DFT results

WSi2O6 (space group C2/c) was studied in r2SCAN+U (remark: elastically unstable), where its theoretical density equals 5.02 g/cm³.
In<sub>3</sub>Mg<sub>3</sub>Zn (space group Cmmm, No. 65) was studied in r2SCAN, where its theoretical density equals 5.16 g/cm³.
AuGe<sub>2</sub>SrZn (space group I-4m2, No. 119) was studied in r2SCAN, where its theoretical density equals 7.94 g/cm³.
Within r2SCAN, Ni2AuIn (space group Fm-3m) is found to have a theoretical density of 12.4 g/cm³.
Within r2SCAN, Ga<sub>2</sub>LaMg<sub>4</sub> (space group P4<sub>2</sub>/mnm, No. 136) (remark: elastically unstable) is found to have a theoretical density of 3.91 g/cm³.
TaCo4Au (space group F-43m) was studied in r2SCAN, where its theoretical density equals 13.3 g/cm³.
the rubidium potassium cobalt fluoride Rb2KCoF6 (space group No. 12) was studied in r2SCAN+U, where its theoretical density equals 3.71 g/cm³.
Within r2SCAN+U, AgF<sub>6</sub>Mn (space group I4/mmm, No. 139) is found to have a theoretical density of 3.62 g/cm³.